First-principles data

Compound  Symmetry  Method  Remark  Result
trigonal Bi4Se7Sn  P-3m1  r²SCAN+rVV10  -  Se 4p orbital occupancy per atom 4.5; centre of gravity of the occupied Se 4p states with respect to the top of the valence band -2.57 eV
Cs3MgF5  I4/mcm  r²SCAN  -  hole effective mass in the ab plane 1.9 m₀
rhombohedral CaGe3  R-3m  r²SCAN  -  volume-normalised absorption cross-section of a small spherical particle in water over 400–700 nm 12 μm²/μm³; volume-normalised absorption cross-section of a small spherical particle in water over 700–1350 nm 2.8 μm²/μm³
monoclinic BH9N3P  P2_1/c  r²SCAN+rVV10  -  B 2p orbital occupancy per atom 2.9; centre of gravity of the occupied B 2p states with respect to the top of the valence band -1.82 eV; P 3p orbital occupancy per atom 1.9; centre of gravity of the occupied P 3p states with respect to the top of the valence band -5.21 eV; N 2p orbital occupancy per atom 4.4; centre of gravity of the occupied N 2p states with respect to the top of the valence band -4.28 eV
Nb8Ir  Fmmm  r²SCAN  -  CIE 1976 lightness 85; CIELAB red-green coordinate a* -1; CIELAB b* 5; C* (CIELAB color) 5
hexagonal GeMg2Pt  P6_3/mmc  r²SCAN  -  Vzz at the Mg nucleus -0.36 ×10²¹ V/m²; Mg-site field-gradient asymmetry parameter 0.00; Mg NQCC (absolute value) 1.71 MHz; frequency of the uppermost Mg NQR line 0.513 MHz; Vzz at the Ge nucleus 14.8 ×10²¹ V/m²; Ge-site field-gradient asymmetry parameter 0.00
orthorhombic AsBiSSn  Pmm2  r²SCAN+rVV10  -  cell volume per atom 26.1 Å^3/atom
SrRhAsO6  P312  r²SCAN  -  shear modulus G 49.5 GPa; Young's modulus 130 GPa; Poisson's coefficient ν 0.31; crystallographic density Dx 5.07 g/cc; hydrostatic bulk modulus 103 GPa; Ranganathan–Ostoja-Starzewski anisotropy index 1.3
tetragonal Pd6ScSn  P4/mmm  r²SCAN  metallic, and in good metals electrons carry most of the heat  B/G 2.60; longitudinal wave velocity 4.87 km s⁻¹; speed of sound (transverse waves) 2.46 km s⁻¹; vm 2.75 km s⁻¹; Debye temperature θD 326 K; κph,min 0.86 W m-1 K-1
hexagonal molybdenum sulfide selenide  P-6m2  r²SCAN+rVV10  -  electron DOS mass mde 2.0 m₀; electron effective density of states (Nc) at room temperature 6.9e+19 per cm³; energy of the next conduction band above the lowest one 0.90 eV; hole effective mass 0.84 m₀; DOS effective mass m*_DOS (holes) 0.83 m₀; valence-band effective DOS at room temperature 1.9e+19 per cm³
monoclinic C2Hf2Nb  C2/c  r²SCAN  -  Re(ε) at 633 nm 3.4; imaginary relative permittivity (2nk) at 633 nm 14
orthorhombic BaCrO4Y  Pnma  r²SCAN+U  -  B0 143 GPa